Calculated properties

1. tetragonal Cu4Gd2GeSi3 in P4mm: r²SCAN+rVV10 bulk modulus B 123 GPa, shear modulus μ 78 GPa, Young modulus 193 GPa
2. Mn2F7 in C2: r²SCAN+U formation energy per atom -2.58 eV per atom
3. orthorhombic AsClF4 in Cmcm: r²SCAN+D4 volume 17.6 Å^3/atom
4. Mg2PCl in I-42d: r²SCAN+rVV10 volume 24.6 Å^3/atom
5. monoclinic N2S3O2 in C2/c: r²SCAN+D4 formation energy per atom -0.15 eV per atom
6. Fe2TeSe3 in Pm: DFT (r2SCAN) volume 17.7 Å^3/atom
7. monoclinic Ba2Ca3Y4O11 (barium calcium yttrium oxide) in C2/m: DFT (PBE) formation energy per atom -3.16 eV per atom
8. tetragonal AuCsICl2 in I4/mmm: DFT (r2SCAN) volume 36.1 Å^3/atom
9. monoclinic MnFeO2 (manganese iron oxide) in C2/m: r²SCAN+U theoretical density 5.57 g cm⁻³
10. rhombohedral TlNdSe2 (thallium neodymium selenide) in R-3m: r²SCAN+rVV10 volume 30.5 Å^3/atom
11. cubic EuSiO3 in Pm-3m: DFT (r2SCAN) volume 9.9 Å^3/atom
12. SiI2 in R-3: r²SCAN+D4 theoretical density 3.67 g cm⁻³, E_hull (compound itself excluded from the hull) 33 meV per atom
13. Zr2Nb3Ga3Sn in P63/mcm: DFT (PBE) magnetic moment 0.00 μ_B/atom
14. CsMn2AsTe in I4mm: r²SCAN+rVV10 maximal altermagnetic spin-splitting energy 0.76 eV, average AM spin splitting 0.317 eV, E(lowest non-altermagnetic order) − E(lowest altermagnetic order) 1.7 meV per magnetic atom
15. tetragonal BiOCl in P4/nmm: r²SCAN+rVV10 calculated minimum direct band gap 3.42 eV; vs expt.: smallest direct gap = 3.5 eV (298 K, optical absorption)
16. monoclinic TlCrO2 (thallium chromium oxide) in P21/m: r²SCAN+rVV10 volume 15.7 Å^3/atom
17. trigonal TiNbS2 (titanium niobium sulfide) in P-3m1: DFT (PBE) formation energy per atom -1.22 eV per atom
18. orthorhombic Cs5CuSe3 (cesium copper selenide) in Pmm2: DFT (PBE) formation energy per atom -0.93 eV per atom
19. IrTeCl in P213: r²SCAN+D4 theoretical density 9.44 g cm⁻³, E_hull (compound itself excluded from the hull) 403 meV per atom
20. triclinic FeTcF7 (iron technetium fluoride) in P-1, transition: Néel: PBE force theorem, Monte Carlo T_N (magnetic force theorem) 460 K
21. orthorhombic Mg2PtO4 (magnesium platinum oxide) in Imma: r²SCAN+rVV10 theoretical density 6.65 g cm⁻³, energy of cohesion 5.06 eV per atom
22. tetragonal SrEuSe4 (strontium europium selenide) in P4/nbm: DFT (r2SCAN) volume 27.0 Å^3/atom
23. trigonal CaBi2Cl2 (calcium bismuth chloride) in P-3m1: r²SCAN+rVV10 volume 32.1 Å^3/atom
24. monoclinic K3LuO6 in Cm: hybrid DFT (HSE06) formation energy per atom -1.48 eV per atom